Calculated properties

AgNiCo4S8 (F-43m) was studied in r2SCAN meta-GGA, where its average Bader volume per Ag atom equals 18.9 Å³, its average Bader volume per Ni atom equals 13.1 Å³, its average Bader volume per Co atom equals 9.2 Å³ and its average Bader volume per S atom equals 18.6 Å³.
Within r²SCAN+rVV10, monoclinic Tl2AgYCl6 (#14) is found to have an average Bader volume per Tl atom of 30.9 Å³, an average Bader volume per Ag atom of 18.9 Å³, an average Bader volume per Y atom of 13.8 Å³ and an average Bader volume per Cl atom of 30.3 Å³.
trigonal Y4ZrSi3 (#162) was studied in r2SCAN meta-GGA, where its average Bader volume per Y atom equals 18.0 Å³, its average Bader volume per Zr atom equals 17.1 Å³ and its average Bader volume per Si atom equals 31.3 Å³.
hexagonal LaCuAs (#194) was studied in r2SCAN meta-GGA, where its average Bader volume per La atom equals 22.7 Å³, its average Bader volume per Cu atom equals 16.8 Å³ and its average Bader volume per As atom equals 24.9 Å³.
Within r²SCAN+rVV10, rhombohedral YOCl (#166) is found to have an average Bader volume per Y atom of 12.8 Å³, an average Bader volume per O atom of 14.3 Å³ and an average Bader volume per Cl atom of 30.2 Å³.
Within r2SCAN meta-GGA, orthorhombic Cu2SiTe2Se (#36) is found to have an average Bader volume per Cu atom of 16.3 Å³, an average Bader volume per Si atom of 15.1 Å³, an average Bader volume per Te atom of 34.3 Å³ and an average Bader volume per Se atom of 28.7 Å³.
trigonal MnPaCl6 (#162) was studied in r²SCAN+U+rVV10, where its average Bader volume per Mn atom equals 11.4 Å³, its average Bader volume per Pa atom equals 19.7 Å³ and its average Bader volume per Cl atom equals 32.3 Å³.
tetragonal LaRhH2 (#123) was studied in r2SCAN meta-GGA, where its average Bader volume per La atom equals 20.9 Å³, its average Bader volume per Rh atom equals 21.5 Å³ and its average Bader volume per H atom equals 5.0 Å³.